Calculated properties

r2SCAN-D4//ωB97X-D3(BJ) predicts that the gas-phase reaction Hf(N(CH3)2)3Cp + cyclo[CH2SiH2CH2SiH2] → Hf(CH2SiH2CH2SiH2N(CH3)2)(N(CH3)2)2Cp (second reactant: a molecular model of a carbosilane ring of two Si; surface modeled: a low-k organosilicate) (remark: not checked against measurements; another of the model's groups binds in the highest saddle, which may lie too low) has a H(TS) − H(separated reactants) at 298 K on the singlet (S = 0) surface of 53.4 kJ mol⁻¹.
r2SCAN+rVV10 predicts that the reaction O-H* + HfCl4 → O-HfCl3* + HCl on dehydrated amorphous SiO2 with 1.4 free OH groups per nm² and strained, exposed Si atoms (supercell area of 1.45 nm²) (remark: one patch of a glass that a learned potential made; the slab has a lower form) has a partial charge of the reacting O atom at the transition state from Bader analysis of -1.47 e, a partial charge of the reacting H atom at the transition state from Bader analysis of 0.48 e, a partial charge of the reacting Hf atom at the transition state from Bader analysis of 2.48 e and a partial charge of the reacting Cl atom at the transition state from Bader analysis of -0.53 e.
PBE0-D3(BJ)//ωB97X-D3(BJ) predicts that the addition MoOCl3(g) + CH3OH(g) → Mo(CH3O)(OH)Cl3(g) (remark: not checked against measurements) has an enthalpy change of the reaction at 298 K of -34.9 kJ mol⁻¹.
RPBE gives a Co adatom on Cu(111) (remark: the same calculation in r2SCAN+rVV10 missed its lab check on barriers) a ΔE_hop, easy direction of 0.042 eV.
scalar-relativistic r2SCAN predicts that the isolated neutral H–Bi diatomic system (lowest state found, E_int/Vnn, with Vnn the nuclear repulsion energy) (remark: not checked against measurements; lacks spin-orbit coupling, which matters here) has an interatomic screening function at 0.5 Å separation of 0.0634, an interatomic screening function at 0.6 Å separation of 0.0438, an interatomic screening function at 0.7 Å separation of 0.0308, an interatomic screening function at 0.8 Å separation of 0.0217, an interatomic screening function at 0.9 Å separation of 0.0149 and an interatomic screening function at 1 Å separation of 0.00978.
HISS gives F on O's site in amorphous InGaZnO4 of low density (5.53 g/cm³) (at an O site originally bonded to Zn at 1.96 Å, In at 2.05 Å, In at 2.07 Å, Fermi level at the conduction band minimum, against ½F2 and ½O2) (remark: a learned potential made the glass; not checked against measurements; one site in one model) a ΔEf (charge +1) of -0.64 eV.
scalar-relativistic r2SCAN gives the isolated neutral B–Nb diatomic system (lowest-energy spin-unrestricted solution found) a number of excess majority-spin electrons at a distance of 1.2 Å of 2, a number of excess majority-spin electrons at a distance of 1.3 Å of 2, a number of excess majority-spin electrons at a distance of 1.4 Å of 2, a number of excess majority-spin electrons at a distance of 1.5 Å of 2 and a number of excess majority-spin electrons at a distance of 1.6 Å of 2.
ωB97X-D3(BJ) predicts that gaseous In(NCO)⁺ (doublet, cation of: (isocyanato)indium) has a Hirshfeld charge on In of 0.82 e, a Hirshfeld charge on the isocyanato ligand of 0.17 e, an integrated spin density on the In atom (Hirshfeld partitioning) of 0.01 and a Hirshfeld spin population on the isocyanato ligand of 0.99.
ωB97M-V/SMD//B3LYP-D4 gives the aqueous cleavage of the Si-N bond of Si(OH)3-NHSi(OH)3 (a cluster model of silicon nitride) by HF (3 further explicit waters, etchant at 1 mol/L, associative path) (remark: this method missed its lab check; the change with temperature is unreliable; ωB97M-V's Si-N barriers are far below those from measured etch rates) a Gibbs energy of activation at 80 °C taken as the largest increase from the reactants or any preceding minimum of 53.4 kJ mol⁻¹ and a log10 of the pseudo-first-order Eyring rate constant per bond in s⁻¹ at 80 °C and 1 mol/L etchant of 5.0.
PBE0-D3(BJ)/SMD//B3LYP-D4 predicts that water-induced Ge–Si bond scission in aqueous GeHF2-SiH3 (a molecular model of SiGe) (extra explicit H2O: 3, medium: pure water, mechanism: associative) (remark: this method missed its lab check; the change with temperature is unreliable; ωB97M-V's barriers for Ge and SiGe are far above those from measured etch rates) has a lg(k/s⁻¹) per bond from Eyring theory in pure H2O at 80 °C of -11.7 and a lg(k/s⁻¹) per bond from Eyring theory in pure H2O at 160 °C of -8.5.
r2SCAN with a full core hole gives an O atom (neighbours Ga at 1.97 Å (which has 3 O), Zn at 2.01 Å (4 O), In at 2.15 Å (4 O), In at 2.32 Å (6 O); 2.5 Å from the defect) at an O vacancy (charge 0; the missing O was bonded to 1 In, 1 Ga and 1 Zn; nearest metals Ga at 1.5 Å, Zn at 1.6 Å, In at 2.2 Å, Zn at 3.3 Å and Zn at 3.4 Å) in amorphous In-Ga-Zn oxide (In:Ga:Zn = 2:1:2) (1 eV broadening, energy scale calibrated to ZnO's measured peak) (remark: such values missed their lab check; a learned potential made the glass) an O K-edge onset energy (σ = 0.25 Mb) of 531.05 eV, an O K-edge XAS centroid (528–548 eV) of 538.24 eV, a photon energy of the 1st of 3 absorption maxima at the oxygen K edge of 531.6 eV, an energy position of oxygen K-edge XANES peak 2 of 3 of 534.9 eV and an energy of the 3rd of 3 peaks in the O K-edge XAS spectrum of 537.8 eV.
GGA-PBEsol gives the band of the Si-H stretch of SiH bonded to three Si (3 modes per cell) at the reacting site after the step N-H* + HfCl4 → N-HfCl3* + HCl on NH2/H-terminated Si(100)-(2×1) (one of each per dimer, all NH2 on the same side of the dimer row) (simulation cell of 1.2 nm²) (remark: the product may have lower forms) a mean internuclear distance r of the bonds taking part in the stretch of 1.505 Å.
DFT-LDA gives the 4-formula-unit SrTiO3 perovskite supercell with 1 Zr substituted for Ti (fully strained (001) film on SrMoO3, space group P1, axes apc ≤ bpc, single domain, T = 0 K, fixed strain) (remark: the same calculation in r2SCAN+rVV10 missed its lab check; for one orientation of the dopants; seems to include a switch that may be irreversible; the cell is polar, so this may be a frozen ferroelectric's response; r2SCAN+rVV10 missed a lab check of how strain shifts anatase's soft mode; omits the quantum motion that keeps real SrTiO3 non-polar) a field-induced polarization perpendicular to the film at 1 MV/cm, for the softer field polarity of 30.74 μC/cm2 and an out-of-plane energy storage density at 1 MV/cm (softer polarity) of 4.71 J/cm³.
r²SCAN gives an O atom (bonded to 1 Ga and 2 Zn; 2.59 Å from the defect) at an O vacancy (charge +2; the missing O was bonded to 1 Ga and 2 Zn; nearest metals Zn at 2.1 Å, Ga at 2.5 Å, Zn at 2.5 Å, Ga at 2.6 Å and Ga at 3.7 Å) in non-crystalline Ga-Zn oxide of metal composition Ga:Zn = 1:2 (remark: such values missed their lab check; a learned potential made the glass) a ¹⁷O NMR quadrupolar coupling parameter C_Q of 4.33 MHz and an asymmetry parameter η of the electric field gradient tensor of 0.77.
GGA-PBEsol gives the Σ27 (115)[1-10] symmetric tilt grain boundary in bcc Mo (remark: the same calculation in r2SCAN missed its lab check) a grain boundary energy per unit area of 2.244 J m⁻².
GGA-PBEsol gives S substituting for Sc at the coincidence interface of Al3Sc(111) with N-terminated WC-type TaN(0001) (one solute atom per 0.87 nm², matched at 1:4 surface cells, rotated by 0°, TaN strained by -1.6% and -1.6%) (remark: the same calculation in r2SCAN missed its lab check; an idealized interface, with no sites tried inside the TaN; the conductor would break within itself first; the fracture surfaces are metastable) a ΔW_sep per solute atom (Rice-Wang), solute on the Al3Sc fracture surface, negative for embrittlement of -0.85 eV.